Simulation summary

- amorphous SiO2 with 4.1 OH per nm², reaction [C4H9O3P]H* + HfCp2Me2 → [C4H9O3P]Hf(C5H5)2Me* + CH4 (HfCp2Me2 = bis(cyclopentadienyl)dimethylhafnium) at a full inhibitor layer of butylphosphonic acid (bound by BuPO3H2 + OH* → PC4H10O3* + H2O; 3.4 per nm²), 1.45 nm² cell: r²SCAN+rVV10 (remark: one patch of a glass that a learned potential made; the slab has a lower form) reacting H-C distance at the transition state 1.46 Å, reacting Hf-O distance at the transition state 3.24 Å, reacting O-H distance at the transition state 1.17 Å, reacting Hf-C distance at the transition state 2.33 Å
- hydroxylated m-HfO2(-111) (2.3 terminal OH nm⁻², 2.3 bridging OH nm⁻²), reaction O-H* + O-HfBr3* → (O)2HfBr2* + HBr (later ligand exchange; following O-H* + HfBr4 → O-HfBr3* + HBr; the grafted Hf is bonded to two O and one OH of the surface), 1.31 nm² simulation cell: r²SCAN+rVV10 (remark: other bonds change too; the saddle may be that of another motion) H-Br distance at the transition state (a bond that the reaction forms) 1.44 Å, O-H distance at the transition state (a bond that the reaction breaks) 2.74 Å, Hf-Br distance at the transition state (a bond that the reaction breaks, shorter of two) 3.05 Å, Hf-Br distance at the transition state (a bond that the reaction breaks, longer of two) 3.85 Å, lower bound on the transition state's imaginary frequency 156 cm-1
- pair of neutral V and Re atoms in vacuum, pair energy minus the sum of the isolated-atom energies, lowest state found: scalar-relativistic MP2 (remark: not checked against measurements; lacks spin-orbit coupling, which matters here; far from CCSD(T), as second order isn't enough) interaction energy (1.2 Å apart) 33.54 eV, interaction energy (1.3 Å apart) 13.83 eV, interaction energy (1.4 Å apart) 1.762 eV, interaction energy (1.5 Å apart) -5.415 eV, interaction energy (1.6 Å apart) -9.267 eV
- pseudomorphic Pt on bare c-TaN(100): DFT (PBEsol) (remark: the same calculation in r2SCAN+rVV10 missed its lab check on wetting; the program warned about an electronic state; depends on the slab's thickness, as the crystal is unstable; includes a change of the substrate itself; a soft, vacancy-free slab, unlike the real crystal; the slab's layers can slide, which moves energies by 0.2 eV) binding energy per atom of the first monolayer against free atoms (positive if bound) 6.10 eV
- pair of neutral Mg and Al atoms in vacuum, vs. Ecm, classical scattering on the repulsive part of V(r), lowest state found: scalar-relativistic MP2 (remark: not checked against measurements) momentum-transfer cross section (at 100 eV) 2.45 Å², momentum-transfer cross section (at 300 eV) 1.36 Å², momentum-transfer cross section (at 1000 eV) 0.569 Å², momentum-transfer cross section (at 3000 eV) 0.225 Å²
- gas-phase reaction W(O)HF3 → WOF2 + HF: transition-state theory on CCSD(T)//PBE0-D3(BJ) (remark: not checked against measurements) log10 of the high-pressure rate constant in s⁻¹ (200 °C) -10.3, log10 of the high-pressure rate constant in s⁻¹ (300 °C) -6.1, log10 of the high-pressure rate constant in s⁻¹ (400 °C) -3.1
- dissociation of adsorbed SiHCl into SiH* and Cl* on Si-terminated NbSi2(10-12): RPBE//rev-vdW-DF2 (remark: the saddle is mainly another motion than the bond's breaking) activation barrier from the adsorbed reactant 0.48 eV
- bcc Mo(110) / one sheet of graphene / bcc W(110) junction, layers from the bottom up, 8:11:8 surface unit cells, at most 2.3% strain, close-packed rows turned 11° then 11° layer by layer, zigzag rows for the sheet: r²SCAN+rVV10 (remark: the same calculation in r2SCAN missed its lab check; an idealized interface; a layer is distorted or partly rebuilt) work of adhesion (between the lower Mo and the graphene) 1.48 J/m², work of adhesion (between the graphene and the upper W) 1.18 J/m²
- amorphous In-Ga-Zn-O (In:Ga:Zn = 2:1:1), O atom (bonded to 3 In and 1 Ga at 1.95 to 2.44 Å), defect-free quenched configuration #4: r2SCAN meta-GGA (remark: such values missed their lab check; a learned potential made the glass) quadrupole coupling C_Q of ¹⁷O 3.10 MHz, field-gradient asymmetry η 0.49
- low-density non-crystalline InGaZnO4 (mass density 4.75 g/cm³), O atom (bonded to 1 Ga and 3 Zn at 1.85 to 2.18 Å), defect-free quenched configuration #3: LAK on r²SCAN geometries (remark: such values missed their lab check; a learned potential made the glass) quadrupole coupling C_Q of ¹⁷O -3.06 MHz
- bare Si(100) slab with p(2×2) dimer buckling, O atom (in ClMoO2; bonded to Mo, and to Si of the surface) of the adsorbed product of the step MoO2Cl2 → MoO2Cl* + Cl*, at a coverage of 0.85/nm²: r²SCAN ΔSCF on r²SCAN+rVV10 geometries (remark: not checked against measurements; the product may have lower forms) initial-state part of the O 1s shift (relative to O bonded to Mo in gaseous MoO2Cl2) -0.73 eV
- TiAl3 (space group I4/mmm), vacancy-assisted Sn migration, substituting for Al, as a complex with a vacant Al site: r2SCAN meta-GGA (remark: not checked against measurements) solute-vacancy binding energy (positive if they attract) 0.30 eV
- aqueous [MnCl3(OH)]²⁻, tetrahedral, sextet: ωB97M-V/SMD//B3LYP-D4 with no outer waters Wiberg bond order from Mn to Cl 0.30, Wiberg bond order from Mn to hydroxide 0.32
- encounter complex for gas-phase conversion of RhF6 and Al(CH3)2Cl into RhClF5 and Al(CH3)2F by ligand exchange, spin-3/2 state: ωB97M-V//ωB97X-D3(BJ) (remark: not checked against measurements) enthalpy at 298 K relative to the separated reactants -372.7 kJ/mol
- the gas-phase dissociation Si(OH)(OMe)2 → Si(OH)(OMe) + OCH3: r²SCAN-D4//ωB97X-D3(BJ) (remark: not checked against measurements) bond dissociation energy at 0 K 2.90 eV
- AlN(10-10) with NH2 and H coadsorbed one per site on all first-layer Al and N atoms respectively, gain peak (mostly the N-H stretch of hydrogen-bonded NH bonded to three Al) in the infrared difference spectrum (after less before, reacting groups only, field normal to the surface, 20 cm-1 line width) of the step N-H* + HfCl4 → N-HfCl3* + HCl, slab model with a cell area of 0.9 nm²: r²SCAN+rVV10 (remark: noisy force constants; the product may have lower forms) harmonic wavenumber 3132 cm-1